DFT results

When N on S's site in zinc-blende ZnS (F-43m) (charge -1, Td symmetry) is calculated with DFT-r2SCAN, the average N–Zn bond length (4 bonds of the defect N, 64-site supercell, single k-point) is 1.958 Å and the net μ_spin is 0 Bohr magnetons.